compound & space group & functional & remark & energy of mixing from FeS and CoS in the P4/nmm structure [meV/atom] \\
\hline
Fe3CoS4 & I-42m & GAM & doubtful: it includes the strain energy of another functional's geometry & -31.99 \\